Calculated properties

LDA run on (Mg, Si) co-doped layered hexagonal AlN with 25% Mg and 25% Si on the cation sites, layers held flat, stress-free, one quasi-random Al24Mg12Si12N48 cell (remark: the same calculation in HSE06 missed its lab check) finished: computed band-gap energy (counting any defect levels) = 2.13 eV
HSE06 on r2SCAN+rVV10 geometries run on Li and Ti co-doped wurtzite AlN (4.17% and 8.33% of cation sites, respectively), stress-free, one quasi-random Al42Ti4Li2N48 cell, lowest unconstrained path found for polarization reversal in 48 formula units finished: computed band-gap energy (at the transition state) = 3.56 eV
PBEsol run on HfO2 (polar orthorhombic, No. 29) doped with La and Ta on 6.25% and 6.25% of the cation sites respectively, stress-free, one quasi-random Hf28La2Ta2O64 cell (remark: not checked against measurements) finished: computed band-gap energy (counting any defect levels) = 3.67 eV
r2SCAN+rVV10 run on Ca and Si co-doped wurtzite AlN (8.33% and 8.33% of cation sites, respectively), (0001) film at -1% biaxial strain, one quasi-random Al40Ca4Si4N48 cell (remark: the same calculation in HSE06 missed its lab check) finished: computed band-gap energy (counting any defect levels) = 3.68 eV
LDA run on Gd-doped polar orthorhombic Hf0.5Zr0.5O2 (Pca2₁) with Gd on 6.25% of cation sites and charge-compensating vacancies on 1.56% of O sites, (001) film at -3% biaxial strain, one quasi-random Hf15Zr15Gd2O63 cell (remark: not checked against measurements; 4f levels left out) finished: computed band-gap energy (counting any defect levels) = 3.32 eV
HSE06 on r2SCAN+rVV10 geometries run on polar orthorhombic (Pca21) ZrO2 with Sc on 12.5% of the cation sites and F on 6.25% of the anion sites, stress-free, one quasi-random Zr28Sc4O60F4 cell, uniform polarization reversal through the tetragonal structure finished: computed band-gap energy (at the transition state) = 5.72 eV
rev-vdW-DF2 with spin-orbit coupling run on a 4-layer stack of InSe in AbbA BccB CbbC AccA stacking, sites lettered from the bottom, anions in capitals (remark: not checked against measurements) finished: computed band-gap energy = 0.59 eV
PBEsol run on Cd-doped tetragonal (P42/nmc) HfO2 with Cd on 9.38% of cation sites and compensating vacancies on 4.69% of O sites, stress-free, one quasi-random Hf29Cd3O61 cell (remark: not checked against measurements; the tetragonal cell is distorted, and is tetragonal only on average) finished: computed band-gap energy (counting any defect levels) = 3.46 eV
HSE06 on r2SCAN+rVV10 geometries run on wurtzite GaN with Mg on 16.7% of the cation sites and Hf on 16.7% of the cation sites, (0001) film at -2% biaxial strain, one quasi-random Ga32Mg8Hf8N48 cell (remark: this method missed its lab check) finished: computed band-gap energy (counting any defect levels) = 2.92 eV
LDA run on antipolar orthorhombic (Pbca) ZrO2 with V on 12.5% of the cation sites and compensating vacancies on 3.12% of the cation sites, stress-free, one quasi-random Zr27V4O64 cell (remark: not checked against measurements) finished: computed band-gap energy (counting any defect levels) = 1.75 eV
HSE06 on r2SCAN+rVV10 geometries run on La,Y-codoped polar orthorhombic (Pca2_1) Hf0.5Zr0.5O2 with La on 3.12% and Y on 3.12% of the cation sites and compensating vacancies on 1.56% of the O sites, stress-free, one quasi-random Hf15Zr15LaYO63 cell, uniform polarization reversal with oxygen crossing the cation planes, through Pbcm finished: computed band-gap energy (at the transition state) = 4.90 eV
HSE06 on r2SCAN+rVV10 geometries run on HfO2 (polar orthorhombic, No. 29) doped with Y and Ta on 3.12% and 3.12% of the cation sites respectively, stress-free, one quasi-random Hf30YTaO64 cell, uniform polarization reversal through the tetragonal structure finished: computed band-gap energy (at the transition state) = 5.69 eV
r2SCAN+rVV10 run on wurtzite-structure AlN with 41.7% of its cation sites occupied by Er, stress-free, one quasi-random Al28Er20N48 cell (remark: the same calculation in HSE06 missed its lab check; 4f levels left out) finished: computed band-gap energy (counting any defect levels) = 3.05 eV
HSE06 on r2SCAN+rVV10 geometries run on Ge-doped m-Hf0.5Zr0.5O2 (P21/c), 6.25 cat% Ge, clamped to the polar phase's (111) plane at -2% biaxial strain, in its own lowest orientation, one quasi-random Hf15Zr15Ge2O64 cell (remark: not checked against measurements; the monoclinic phase is strongly distorted) finished: computed band-gap energy (counting any defect levels) = 5.72 eV
HSE06 on r2SCAN+rVV10 geometries run on polar Pca2₁ phase of ZrO2 with 6.25 cat.% Ce, (001) film at 0% biaxial strain, one quasi-random Zr30Ce2O64 cell, uniform polarization reversal with oxygen crossing the cation planes, through Pbcm finished: computed band-gap energy (at the transition state) = 4.01 eV
HSE06 on r2SCAN+rVV10 geometries run on antipolar orthorhombic (Pbca) Hf0.5Zr0.5O2 with Ce on 6.25% of the cation sites, clamped to the polar phase's (111) plane at -3% biaxial strain, in its own lowest orientation, one quasi-random Hf15Zr15Ce2O64 cell (remark: not checked against measurements) finished: computed band-gap energy (counting any defect levels) = 4.32 eV
HSE06 on r2SCAN+rVV10 geometries run on La,Gd-codoped polar orthorhombic (Pca2_1) HfO2 with La on 3.12% and Gd on 3.12% of the cation sites and compensating vacancies on 1.56% of the O sites, stress-free, one quasi-random Hf30LaGdO63 cell, uniform polarization reversal with oxygen crossing the cation planes, through Pbcm (remark: 4f levels left out) finished: computed band-gap energy (at the transition state) = 4.97 eV
rev-vdW-DF2 run on bilayer of GaSe-type Ga2SSe (Se-Ga-Ga-S from the bottom) on H-MoTe2 in AbA CbbC stacking, sites lettered from the bottom, anions in capitals, strained to a common lattice (remark: not checked against measurements) finished: computed band-gap energy = 0.96 eV
LDA run on bilayer of PtSSe (S-Pt-Se from the bottom) on H-MoTe2 in AbA CaB stacking, sites lettered from the bottom, anions in capitals, strained to a common lattice (remark: not checked against measurements) finished: computed band-gap energy = 0.40 eV
r2SCAN run on polar Pca2₁ phase of Hf0.5Zr0.5O2 with 6.25 cat.% Si, clamped to the polar phase's (111) plane at -1% biaxial strain, in its own lowest orientation, one quasi-random Hf15Zr15Si2O64 cell (remark: not checked against measurements) finished: computed band-gap energy (counting any defect levels) = 4.60 eV
r2SCAN+rVV10 run on 180° domain wall on the (31-40) plane in wurtzite MgS, an IDB* with a kink every 3½ cells, whose step moves those kinks (remark: not checked against measurements; small changes of the gap are unreliable) finished: computed band-gap energy (of a single domain, on the supercell's k-mesh) = 4.12 eV, computed band-gap energy (with the walls, on the supercell's k-mesh) = 4.06 eV, ΔEv (relative to single domain) = 0.07 eV, conduction band minimum relative to that of a single domain = 0.01 eV
HSE06 run on ZrO2 (polar orthorhombic, No. 29) doped with Y and Mo on 12.5% and 6.25% of the cation sites respectively, stress-free, one quasi-random Zr26Y4Mo2O64 cell (remark: not checked against measurements) finished: computed band-gap energy (counting any defect levels) = 3.40 eV
HSE06 on r2SCAN+rVV10 geometries run on monoclinic (P21/c) Hf0.5Zr0.5O2 with Al on 3.12% of the cation sites, Y on 3.12% of the cation sites and compensating vacancies on 1.56% of the O sites, stress-free, one quasi-random Hf15Zr15AlYO63 cell (remark: not checked against measurements) finished: computed band-gap energy (counting any defect levels) = 5.40 eV
rev-vdW-DF2 run on an antiparallel bilayer of MoSe2 on WSe2 in AbA CbC stacking, sites lettered from the bottom, anions in capitals, strained to a common lattice (remark: not checked against measurements) finished: computed band-gap energy = 1.30 eV
LDA run on wurtzite-structure ZnO with 25% of its cation sites occupied by Ca, stress-free, one quasi-random Zn36Ca12O48 cell (remark: the same calculation in HSE06 missed its lab check) finished: computed band-gap energy (counting any defect levels) = 1.52 eV
r2SCAN run on antipolar o-HfO2 (Pbca) with Sn substituted at 25% of the cation sites, stress-free, one quasi-random Hf24Sn8O64 cell (remark: not checked against measurements) finished: computed band-gap energy (counting any defect levels) = 3.86 eV
HSE06 on r2SCAN+rVV10 geometries run on GaN with 25% cation-site Sc doping in the layered-hexagonal (h-BN-type) phase, layers held planar, clamped to the wurtzite phase's (0001) plane at -3% biaxial strain, one quasi-random Ga36Sc12N48 cell (remark: this method missed its lab check) finished: computed band-gap energy (counting any defect levels) = 3.08 eV
HSE06 on r2SCAN+rVV10 geometries run on (Mg, Hf) co-doped layered hexagonal AlN with 16.7% Mg and 16.7% Hf on the cation sites, layers held flat, stress-free, one quasi-random Al32Mg8Hf8N48 cell (remark: this method missed its lab check) finished: computed band-gap energy (counting any defect levels) = 2.29 eV
HSE06 on r2SCAN+rVV10 geometries run on 5-layer stack of MoS2 in AbA BcB CaC BcB AbA stacking, sites lettered from the bottom, anions in capitals (remark: not checked against measurements) finished: computed band-gap energy = 1.47 eV
r2SCAN run on Sc-doped tetragonal (P42/nmc) HfO2 with Sc on 6.25% of cation sites and compensating vacancies on 1.56% of O sites, clamped to the polar phase's (111) plane at +1% biaxial strain, in its own lowest orientation, one quasi-random Hf30Sc2O63 cell (remark: not checked against measurements; the tetragonal cell is distorted, and is tetragonal only on average) finished: computed band-gap energy (counting any defect levels) = 4.89 eV
HSE06 on r2SCAN+rVV10 geometries run on perovskite LaScO3, (001) film at +2% biaxial strain, space group P21/m (remark: not checked against measurements) finished: computed band-gap energy = 5.82 eV
HSE06 on r2SCAN+rVV10 geometries run on (Ga, F)-codoped Hf0.5Zr0.5O2 in the antipolar Pbca structure (6.25% cation and 3.12% anion substitution, respectively), stress-free, one quasi-random Hf15Zr15Ga2O62F2 cell (remark: not checked against measurements) finished: computed band-gap energy (counting any defect levels) = 5.45 eV